| compound | symmetry | method | valence spin splitting [meV] | valence spin splitting coefficient α [eV Å] | conduction spin splitting [meV] | conduction spin splitting coefficient α [eV Å] |
|---|---|---|---|---|---|---|
| monoclinic Cs2VSeS2 | C2/m | r2SCAN + spin-orbit coupling | 0.00 | 0.00 | 0.00 | 0.00 |